Computed values

[MACE-MPA-0 (machine-learned potential)] NaPtPS4 in I4/mcm: bulk modulus = 25 GPa
[MACE-MPA-0 (machine-learned potential)] YTi3Al8 in R3m, rhombohedral: bulk modulus = 118 GPa
[DFT-PBEsol] Sr4SnTe5 in R-3m, rhombohedral: bulk modulus = 37 GPa
[DFT-PBEsol] TaNi in P21/m: bulk modulus = 227 GPa
[DFT-PBEsol] Pb6Se3S2 in C2/m, monoclinic: bulk modulus = 38 GPa
[DFT-PBEsol] KLaTe2 in R3m, rhombohedral: bulk modulus = 26 GPa
[DFT (LDA)] ScCu2Al3 in P6/mmm, hexagonal: bulk modulus = 118 GPa
[DFT-PBEsol] Y2PtCu in Amm2, orthorhombic: bulk modulus = 93 GPa
[DFT-PBEsol] PdAl in R-3m: bulk modulus = 171 GPa
[DFT-PBEsol] MoPtAl2 in P4/mmm, tetragonal: bulk modulus = 194 GPa
[PET-MAD-S 1.6 (machine-learned potential)] Hf2Ti3MoN6 in P-3m1, trigonal: bulk modulus = 243 GPa
[DFT-PBEsol] YPt2Zn in I4/mmm: bulk modulus = 149 GPa
[DFT-PBEsol] CoCu4Sn in F-43m, cubic (remark: not the ground state): bulk modulus = 144 GPa
[DFT-PBEsol] Ba2SrW2O9 in R-3m, rhombohedral: bulk modulus = 114 GPa
[DFT-PBEsol] Mg2HfZrCu4 in P4/mmm: bulk modulus = 114 GPa
[PET-MAD-S 1.6 (machine-learned potential)] ZnPbP2 in P-4m2, tetragonal: bulk modulus = 64 GPa
[MACE-MPA-0 (machine-learned potential)] Sn4O in Pm-3m: bulk modulus = 67 GPa
[DFT-PBEsol] Ba3TiSe5 in I4/mcm, tetragonal: bulk modulus = 38 GPa
[PET-OMat-S (machine-learned potential)] Au2ZnGeTe4 in I-4, tetragonal: bulk modulus = 44 GPa
[EAM (force field)] Ag2Cu3 in C2/m, monoclinic: bulk modulus = 111 GPa
[DFT-HSE06] ScRuRhGa in F-43m, cubic: bulk modulus = 185 GPa
[optB86b-vdW] VNi in P4/mmm, tetragonal: bulk modulus = 216 GPa
[SevenNet-l3i5 (machine-learned potential)] HfMoCo4 in F-43m: bulk modulus = 231 GPa
[DFT-PBEsol] Be4SO3 in P-43m, cubic: bulk modulus = 168 GPa
[PET-OMAD-S (machine-learned potential)] Sc3InYN5 in R3m, rhombohedral: bulk modulus = 184 GPa
[PET-OMat-S+D3(BJ) (machine-learned potential)] BaSrAl4S4Se4 in C222, orthorhombic: bulk modulus = 36 GPa
[PET-OMAD-S (machine-learned potential)] GaAl2As2Sb in I-4m2: bulk modulus = 59 GPa
[PET-OMat-S (machine-learned potential)] RuRh2Ga3 in P4/mmm, tetragonal: bulk modulus = 184 GPa
[DFT-PBEsol] TiNb5Sb2 in P-4m2, tetragonal: bulk modulus = 177 GPa
[PET-OMat-S+D3(BJ) (machine-learned potential)] CuAlI4 in I-4, tetragonal: bulk modulus = 15 GPa
[DFT-PBEsol] Zn2Cd4Te5Se in Cm, monoclinic: bulk modulus = 45 GPa
[DFT-PBEsol] VNb3 in Fm-3m, cubic: bulk modulus = 183 GPa